With harmonic transition-state theory on r2SCAN+rVV10//rev-vdW-DF2, we obtain for surface decomposition of AlClI3* to AlClI2* + I* on the Al termination of NiAl(100) (remark: the same calculation in rev-vdW-DF2 missed its lab check on barriers) a log10 of the reverse rate constant in s⁻¹ at 300 °C, per site at unit coverages of 10.1.